Simulation summary

Q: What does PBEsol give for tetragonal ordered Mg0.25Cd0.5Hg0.25Te (space group P-42m)?
A: The lowest optical phonon frequency at Γ (imaginary shown as negative) is 24.63 1/cm.

Q: What does SevenNet-l3i5 (machine-learned potential) give for tetragonal AuNi4Sn3 (space group P4/mmm)?
A: The lowest optical phonon frequency at Γ (imaginary shown as negative) is -50.39 1/cm.